HISS gives one N atom replacing one O atom in amorphous In-Ga-Zn oxide (In:Ga:Zn atomic ratio 3:1:1) (at an O site with original In–O bond lengths of 2.09, 2.12 and 2.15 Å) (remark: a learned potential made the glass; not checked against measurements, and a related check on crystals missed; one site in one model) a reaction energy of filling the O vacancy (negative if favourable) (from ½N2, charge +2 when empty and -1 when filled, Fermi level at the conduction band minimum) of 0.89 eV.

DD-PBE0 predicts that N_O in a-InGaZnO4 (cooling rate 3 K/ps) (O site originally coordinated by Ga (1.87 Å), Zn (2.06 Å) and In (2.12 Å)) (remark: a learned potential made the glass; not checked against measurements, and a related check on crystals missed; one site in one model) has a reaction energy of filling the O vacancy (negative if favourable) (from ½N2, charge 0 when empty and -1 when filled, Fermi level at the conduction band minimum) of -0.53 eV and a reaction energy of filling the O vacancy (negative if favourable) (from ½N2, charge +2 when empty and -1 when filled, Fermi level at the conduction band minimum) of -1.49 eV.

DD-PBE0 gives one F atom replacing one O atom in amorphous In-Ga-Zn oxide (In:Ga:Zn atomic ratio 5:1:3) (site-averaged value) (remark: a learned potential made the glass; not checked against measurements; the sites that gave a value needn't be typical) a reaction energy of filling the O vacancy (negative if favourable) (from ½F2, charge 0 when empty and +1 when filled, Fermi level at the conduction band minimum) of -4.40 eV and a reaction energy of filling the O vacancy (negative if favourable) (from ½F2, charge +2 when empty and +1 when filled, Fermi level at the conduction band minimum) of -4.45 eV.

HSE06 hybrid DFT predicts that the Cl-for-O substitution in amorphous Ga-Zn oxide with 1 Ga to every 5 Zn (on the site of a host O formerly bound to Zn (1.82 Å), Zn (2.05 Å), Zn (2.12 Å) and Zn (2.18 Å)) (remark: a learned potential made the glass; not checked against measurements; one site in one model) has a reaction energy of filling the O vacancy (negative if favourable) (from ½Cl2, charge 0 when empty and +1 when filled, Fermi level at the conduction band minimum) of -1.90 eV and a reaction energy of filling the O vacancy (negative if favourable) (from ½Cl2, charge +2 when empty and +1 when filled, Fermi level at the conduction band minimum) of -2.41 eV.

HISS gives F on O's site in amorphous Ga-Zn oxide (Ga:Zn = 1:1) (at an O site originally bonded to Ga at 1.91 Å, Zn at 1.98 Å, Zn at 2.00 Å, Zn at 2.02 Å) (remark: a learned potential made the glass; not checked against measurements; one site in one model) a reaction energy of filling the O vacancy (negative if favourable) (from ½F2, charge 0 when empty and +1 when filled, Fermi level at the conduction band minimum) of -4.90 eV and a reaction energy of filling the O vacancy (negative if favourable) (from ½F2, charge +2 when empty and +1 when filled, Fermi level at the conduction band minimum) of -4.62 eV.

HSE06 hybrid DFT gives N on O's site in amorphous In-Ga-Zn oxide (In:Ga:Zn = 1:3:2) (at an O site originally bonded to Ga at 1.86 Å, Ga at 1.87 Å, Ga at 2.19 Å, In at 2.30 Å) (remark: a learned potential made the glass; not checked against measurements, and a related check on crystals missed; one site in one model) a reaction energy of filling the O vacancy (negative if favourable) (from ½N2, charge 0 when empty and -1 when filled, Fermi level at the conduction band minimum) of 0.04 eV and a reaction energy of filling the O vacancy (negative if favourable) (from ½N2, charge +2 when empty and -1 when filled, Fermi level at the conduction band minimum) of -0.55 eV.

DD-PBE0 gives one F atom replacing one O atom in amorphous In-Ga-Zn oxide (In:Ga:Zn atomic ratio 5:1:6) (O position, pre-defect bond distances (Å): 2.03 (In), 2.05 (Zn), 2.09 (In), 2.44 (Zn)) (remark: a learned potential made the glass; not checked against measurements; one site in one model) a reaction energy of filling the O vacancy (negative if favourable) (from ½F2, charge 0 when empty and +1 when filled, Fermi level at the conduction band minimum) of -3.61 eV and a reaction energy of filling the O vacancy (negative if favourable) (from ½F2, charge +2 when empty and +1 when filled, Fermi level at the conduction band minimum) of -4.55 eV.

HSE06 (relaxed in HSE06) predicts that the F-for-O substitution in amorphous Ga-Zn oxide with 5 Ga to every 1 Zn (at an O site with original Ga–O bond lengths of 1.87, 1.93 and 1.95 Å) (remark: a learned potential made the glass; not checked against measurements; one site in one model; includes a lasting rearrangement of the glass) has a reaction energy of filling the O vacancy (negative if favourable) (from ½F2, charge 0 when empty and +1 when filled, Fermi level at the conduction band minimum) of -4.19 eV and a reaction energy of filling the O vacancy (negative if favourable) (from ½F2, charge +2 when empty and +1 when filled, Fermi level at the conduction band minimum) of -5.01 eV.